First-principles data

compound, symmetry, case, functional, remark, result
Ba6Hf3ZrO14, Amm2, -, DFT-PBEsol, doubtful, orientationally averaged effective hole mass (harmonic average) 1.417 m₀
Ti9Al3C2N, P-3m1, -, DFT-PBEsol, -, ΔEf -0.8 eV/atom
L12 TiPt3, -, "Zr_Pt center, 16.7% Zr doping", DFT-HSE06, -, density of electronic states g(E) within roughly 0.4 eV on either side of the Fermi level 0.564 states/eV per atom
Ba3Sr, Cmcm, "(001) surface, 10.3 Å film", r2SCAN+SOC, -, density of electronic states g(E) within roughly 0.2 eV on either side of the Fermi level 1.274 states/eV per atom
OsTlCl6, R-3m, "neutral V_Tl center, 32 atoms per supercell", DFT-PBEsol, doubtful, net spin magnetisation per cell 0.000 μ_B; highest spin magnetic moment among all atomic sites 1.362 μ_B
NbFe4B2, Cmmm, "(100) surface, 8.4 Å film", HSE12s, -, density of electronic states g(E) within roughly 0.2 eV on either side of the Fermi level 0.308 states/eV per atom; spin polarization around the Fermi energy 5.74 %; highest spin magnetic moment among all atomic sites 3.388 μ_B
BaSr4Zn, P4/mmm, -, DFT-r2SCAN, -, density of electronic states g(E) within roughly 0.2 eV on either side of the Fermi level 1.280 states/eV per atom
Ba2PbSrO4, Cmmm, -, DFT (LDA), doubtful: the cell and its end members may not have kept one structure, formation energy referenced to the Cmmm phases of Ba3SrO4 and Pb3SrO4 -2.812 meV/atom
HgZn4Se2Te3, R3m, -, MACE-MPA-0 (machine-learned potential), -, ΔEf -0.5 eV/atom
Cu2Al3, P-3m1, "Ni_Cu center, 1 in every 12 substituted", DFT (LDA), doubtful: it includes the strain energy of another functional's geometry, substitutional energy -1.4 eV
FeRhPdZn, F-43m, "(110) slab, t_film = 4.2 Å", DFT-HSE06, -, density of electronic states g(E) within roughly 0.2 eV on either side of the Fermi level 0.339 states/eV per atom; spin polarization around the Fermi energy -27.98 %; highest spin magnetic moment among all atomic sites 3.649 μ_B
MgAgCu2, I4/mmm, "(100) slab, t_film = 9.6 Å", DFT-HSE06, "doubtful: the k-mesh, or the interpolation on it, may be too coarse", work function φ 3.8 eV